First-principles data

alpha-CdP<sub>2</sub>
functional: r2SCAN+rVV10
magnetic moment per atom: 0.00 μ_B/atom

Zr<sub>3</sub>WN<sub>6</sub> (zirconium tungsten nitride) (Iba2)
functional: r2SCAN meta-GGA
rigidity modulus: 91 GPa
elastic modulus: 229 GPa

ErNi3Al9 (R32)
functional: r2SCAN meta-GGA
bulk modulus B: 115 GPa

Ni<sub>4</sub>Ta<sub>2</sub>O<sub>9</sub> (nickel tantalum oxide) (P-3c1)
functional: r2SCAN+U
elongation of the equilibrium crystal habit: 1.04
ECS flatness: 1
Wulff area fraction of the main facet family: 41 %
⟨γ⟩_Wulff: 1.23 J/m^2
energy of formation for a particle 5 nanometres in size: -2.046 eV/atom
equilibrium morphology sphericity: 0.92

Zn32Ta15AsO72 (P3)
functional: HSE06 hybrid DFT
calculated energy band gap: 4.75 eV

Hg2SiS4 (I-42m)
functional: r2SCAN+rVV10
volume per atom: 24.2 A^3/atom

BiSbTeSe2 (R3m)
functional: r2SCAN+rVV10
D<sub>calc</sub>: 6.83 g/cc
decomposition energy (negative if stable): -3 meV/atom
atomisation energy per atom: 2.97 eV/atom

HgZnGe<sub>2</sub>Sb<sub>4</sub> (I-4)
functional: r2SCAN+rVV10
area fraction of {001} facets in the Wulff shape: 0.6 %

BaPt<sub>3</sub>Ga<sub>2</sub> intermetallic (P6/mmm)
functional: DFT-LDA
formation energy: -0.85 eV/atom

Tl2GeO3 (Cmc21)
functional: r2SCAN meta-GGA
magnetic moment per atom: 0.00 μ_B/atom

Ba<sub>3</sub>P<sub>6</sub>O<sub>6</sub>N<sub>8</sub> (P-3)
functional: HSE06 hybrid DFT
magnetic moment per atom: 0.00 μ_B/atom

SrTeO<sub>4</sub> (P2<sub>1</sub>/c)
functional: r2SCAN+rVV10
calculated smallest valence-to-conduction band separation at the same k-point: 3.21 eV